We ran r²SCAN on an In atom (bonded to 6 O; 3.84 Å from the defect) at an O vacancy holding two H (charge +2; as one H on metal and a hydroxyl; the missing O was bonded to 2 In, 1 Ga and 1 Zn; nearest metals Ga at 1.7 Å, Zn at 2.2 Å, In at 2.3 Å, In at 2.3 Å and In at 3.7 Å) in a-InGaZnO4 (cooling rate 270 K/ps) (remark: not checked against measurements; a learned potential made the glass; without the cell's charged background, about 0.2 eV higher per unit of positive charge; with the core hole its sign may differ) and found that its ΔE_B(In 1s, initial state) with respect to the pristine-film In average is 0.18 eV and its initial-state In 1s core-level binding energy shift relative to the same atom in the defect-free structure is 0.12 eV.